* CaRhFeGe2 (space group I-4m2): vdW-DF-cx (remark: doubtful: it includes the strain energy of another functional's geometry) ΔE$_f$ -0.6 eV atom⁻¹
* Zr$_2$V$_2$CN$_3$ (space group Cmmm): DFT (LDA) (remark: doubtful: it includes the strain energy of another functional's geometry) ΔE$_f$ -1.6 eV atom⁻¹
* CaCuBi (space group P63mc): SOGGA ΔE$_f$ -0.5 eV atom⁻¹
* Cu$_2$CoGaSe$_4$ (space group I$\bar{4}$2m): DFT-PBEsol ΔE$_f$ -0.3 eV atom⁻¹